When W on Hf's site next to interstitial H in HfZrO4 (space group Pc) (polar orthorhombic phase, Hf and Zr in alternate (001) planes, charge 0, C1 symmetry, atom: the defect's H, with 1 W, 2 O and 1 Zr as neighbours) is calculated with r2SCAN, the highest single-atom vibrational wavenumber with all other atoms frozen is 2083 cm-1, the single-atom vibrational frequency along the axis of intermediate stiffness with all other atoms frozen is 1248 cm-1 and the lowest principal Einstein frequency of the atom with the rest of the lattice held fixed is 1185 cm-1. When a B<sub>In</sub>-H<sub>i</sub> pair in zinc-blende InP (charge -1, C3v symmetry, atom: the defect's B, with 1 H and 3 P as neighbours) is calculated with r2SCAN (remark: the defect has a further local mode, which wasn't calculated), the highest single-atom vibrational wavenumber with all other atoms frozen is 765 cm-1, the single-atom vibrational frequency along the axis of intermediate stiffness with all other atoms frozen is 499 cm-1 and the lowest principal Einstein frequency of the atom with the rest of the lattice held fixed is 499 cm-1.